Simulation summary

KLi2F3 (Immm) by HSE (remark: without LO-TO splitting) -> maximum zone-center phonon frequency (no LO-TO splitting) 472 cm^-1